Simulation summary

Crystal  Space group  Case  Theory  Remark  Result
Zr2N2Se  C2/m  -  DFT-PBEsol  -  calculated band gap Eg 0.28 eV
Ag2ZnGeS2Te2  Fmm2  -  DFT-r2SCAN  without LO-TO splitting  highest Γ-point phonon frequency 311 1/cm
Sc2Pb  P63/mmc  -  DFT-r2SCAN  -  ΔEf -0.46 eV per atom
NbCu2  I4/mmm  on the lattice of NbPt2  DFT-HSE06  -  calculated band gap Eg 0.00 eV
YNiAl2  P4/mmm  -  DFT (LDA)  doubtful: the cell and its end members may not have kept one structure  alloy formation enthalpy from the Pm-3m parent compounds YAl and NiAl 249.2 meV per atom
Hf3NbC2N2  Pmm2  -  DFT-PBEsol  -  ΔEf -1.38 eV per atom
ZrTiV2S8  C2/m  -  PBEsol+SOC  -  density of states within about 0.4 eV of the Fermi energy 0.541 states/eV per atom; maximum atom-resolved spin moment 0.932 μB; magnitude of the largest atomic orbital magnetic moment 0.021 μB
Mg2Ge2PSb3  C2  -  DFT-r2SCAN  doubtful  conduction-band effective mass 0.11 m_e
Na2SrS2  P-3m1  -  DFT-r2SCAN  -  volume per atom 24.6 Å3/atom
CdZn3S2Se2  Amm2  -  vdW-DF3-opt1  -  conduction-band effective mass 0.11 m_e
PtAl7  Fmmm  -  r2SCAN+SOC  -  volume per atom 15.3 Å3/atom
Ta2W3V4  P-3m1  -  AM05  -  volume per atom 14.7 Å3/atom
Mo4AlSnC2  P-6m2  -  optB88-vdW  doubtful: it includes the strain energy of another functional's geometry  ΔEf -0.03 eV per atom
ScPdAs  F-43m  -  SevenNet-l3i5+D3(BJ) (machine-learned potential)  -  K0 129 GPa
Sc2GaP  R-3m  -  WC  -  density of states within about 0.2 eV of the Fermi energy 0.455 states/eV per atom; average electron speed at the Fermi level 5.048 10⁵ m/s
Cs2TiF4Cl2  C2/m  at p = 2 GPa  DFT-PBEsol  -  lattice parameter along the a axis 10.61 Å; b lattice parameter 6.754 Å; c lattice constant 6.758 Å; mass density 4.104 g/cm³; average nearest-neighbor distance 2.263 Å; shortest Ti–X distance (X in the first shell) 1.857 Å
Y2CN2O2  P63/mmc  +1.5% uniaxial strain along [0001]  DFT-PBEsol  -  static εr 11.8
TaVIr2O8  Immm  +1% (001) biaxial strain  N12  -  calculated band gap Eg 0.00 eV
ZnC4H4S4  C2  -  DFT-r2SCAN  without LO-TO splitting  highest Γ-point phonon frequency 3086 1/cm
Si5Sn  I-4m2  -  WC  -  calculated minimum direct band gap 0.228 eV
CdSnGeZnO4  Pm  -  DFT-PBEsol  without LO-TO splitting  highest Γ-point phonon frequency 590 1/cm
CuBTeSe  Cc  -  DFT-PBEsol  -  direction-averaged hole mass mh (harmonic mean) 0.223 m_e; G_Hill 47.87 GPa; Young's modulus E in the Hill approximation 121.7 GPa; isotropic Poisson ratio (VRH) 0.271; polycrystalline P-wave velocity 4.959 km/s
NbP2  C2/m  +1% (001) biaxial strain  BLYP  -  strain energy per atom 2.659 meV per atom; mean biaxial stress (tension positive) 2.474 GPa
PbSe2  Pa-3  -  HISS  -  volume per atom 31.2 Å3/atom